DFT results

orthorhombic PdZr2N in Cmcm by r²SCAN → charge-current spin polarization Pj (majority spin positive) 0.0 %, smallest principal value of the plasma frequency tensor 3.53 eV, free-carrier plasma frequency along the direction where it is highest 4.56 eV, ρλ 11.4 10⁻¹⁶ Ω m², ρλ along the best axis 9.4 10⁻¹⁶ Ω m², (ρλ)_max (worst axis) 12.9 10⁻¹⁶ Ω m²
tetragonal Pt4OsTaSi in P4/mmm by r²SCAN → density 18.24 g/cm^3, energy relative to the most stable decomposition products 39 meV/atom, cohesive energy per atom 6.85 eV/atom, density of states at the Fermi level 0.59 per eV per atom
rhombohedral LiCsTeO3 in R3m by r²SCAN+rVV10 → density 4.12 g/cm^3, energy relative to the most stable decomposition products 58 meV/atom, cohesive energy per atom 3.92 eV/atom
tetragonal YGeS in P4/nmm by r²SCAN → formation energy from the elements -1.5 eV/atom
glaserite-type MoTl2O4 in P-3m1 by r²SCAN+rVV10 → density 7.10 g/cm^3, energy relative to the most stable decomposition products 12 meV/atom, cohesive energy per atom 4.83 eV/atom
BaSrTi2O6 in P63/mmc by r²SCAN → magnetic moment 0.0 μB per atom
tetragonal InLiI in I4/mmm by r²SCAN+rVV10 → transparency bandwidth above the lowest plasmon energy 0.00 eV, width of the spectral range with hyperbolic behavior 1.15 eV, chroma √(a*² + b*²) 1, L* 82, CIE a* 1, b* (yellowness/blueness) 0.00
rhombohedral AgTlNa2F6 in R3 by GLLB-SC → theoretical minimum direct gap minus fundamental gap from GLLB-SC 0.04 eV
monoclinic LiSbO2 in C2/c by r²SCAN (remark: without LO-TO splitting) → highest Γ-point phonon frequency 650 cm⁻¹
α-Zr2N2S by r²SCAN → density 5.52 g/cm^3, energy relative to the most stable decomposition products 11 meV/atom, cohesive energy per atom 6.75 eV/atom
tetragonal GaInCdTe4 in I-4, start: r²SCAN by GW (G0W0 from r²SCAN) → theoretical energy gap 1.6 eV
tetragonal BeCoLaP2 in I-4m2 by r²SCAN → electrical resistivity of a square nanowire 8 nm wide at 300 K (r2SCAN) 55.9 micro-ohm cm
tetragonal Bi3O2S2I in I4mm by r²SCAN+rVV10 → density 7.72 g/cm^3, cohesive energy per atom 3.52 eV/atom
cubic WTlO3 in Pm-3m by GGA-PBEsol → magnetic moment 0.0 μB per atom
LiHF2 in R-3m by the Bethe-Salpeter equation for an X-ray absorption spectrum (on r²SCAN's bands) → BSE-calculated cross-section σ at the first peak of the lithium K-edge NEXAFS spectrum 8.100 Mb
rhombohedral RuTc3Sc2 in R-3m by GGA-PBEsol → logarithmic average phonon frequency ω_log 16.1 meV, defect-free London length λL 54 nm, ξ0 (clean limit) 32 nm, superconducting gap variation over the Fermi surface 57 %, λ × mean-squared phonon energy 293 meV²